First-principles data

compound, symmetry, case, theory, remark, result, experiment
NiCoCd3O6, R-3c, -, PBE+U, -, formation energy -1.15 eV/atom, -
Ag2Li7N3, R-3m, -, GGA-PBE, -, lattice constant a 6.337 Å; lattice constant c 12.24 Å; density 3.583 g/cm³; mean distance to the nearest neighbour 2.058 Å; shortest distance from Ag to its first shell of neighbours 2.097 Å; longest distance from Ag to its first shell of neighbours 2.102 Å, -
ordered W0.5Mo0.5S2, Pm, +0.5% isotropic strain within the (001) plane, PBE+D3(BJ), doubtful, electron effective mass 0.63 m_e, -
GaScY2N4, R-3m, -, PET-OMat-S (machine-learned potential), -, shear modulus (Hill average) 62.57 GPa; Young's modulus (Hill average) 167.0 GPa; elastic constant C11 301.3 GPa; elastic constant C12 125.1 GPa; elastic constant C13 81.47 GPa; elastic constant C33 334.6 GPa, -
Fe2P-type BaI2, -, -, GGA-PBEsol, -, elastic constant C33 32.52 GPa; elastic constant C44 13.90 GPa, -
NbTeF2, P4/mmm, -, LDA+U, -, density of states within about 0.2 eV of the Fermi level 0.562 states/eV per atom; mean Fermi velocity 4.682 10⁵ m/s, -
Al2TiLa3O9, Cmmm, -, DFT-LDA, -, density of states within about 0.4 eV of the Fermi level 0.296 states/eV per atom; spin polarisation near the Fermi level 12.56 %; largest spin moment on one atom 0.265 μB, -
WTaS2Se2, P-6m2, -, DFT-LDA, doubtful: it includes the strain energy of another functional's geometry, formation energy -0.88 eV/atom, -
ZrS2, P63mc, -, DFT-LDA, doubtful: it includes the strain energy of another functional's geometry, formation energy -1.69 eV/atom, ZrS2 (P-3m1): formation enthalpy = -138 kcal/mol (298 K)
YNaAsBr, P4/mmm, -, optB88-vdW, -, lowest optical phonon at the zone centre (negative if imaginary) 64.12 cm⁻¹, -
TiCaLiH6, F-43m, -, PET-OMat-S (machine-learned potential), -, formation energy -0.20 eV/atom, -
ZnAl2O4 spinel, Fd-3m, +1.2% biaxial strain in the (001) plane, r²SCAN, -, "energy relative to the unstrained cell 2.352 meV/atom; mean in-plane stress, positive in tension 3.466 GPa", -
BaSrHfTiO6, Pmm2, "-4.5% biaxial strain in the (001) plane, other dimensions held", PET-MAD-S 1.6 (machine-learned potential), -, "energy relative to the unstrained cell 78.57 meV/atom; mean in-plane stress, positive in tension -23.47 GPa", -
RhCu, Cmmm, at 6 GPa, GGA-PBE, -, volume 13.0 Å³/atom, -
NiAg2MgF7, Imma, -, PBE+U, -, magnetic moment 0.00 μB/atom, -
PbSi3C4, P3m1, -, MACE-MPA-0 (machine-learned potential), -, lowest optical phonon at the zone centre (negative if imaginary) 91.48 cm⁻¹, -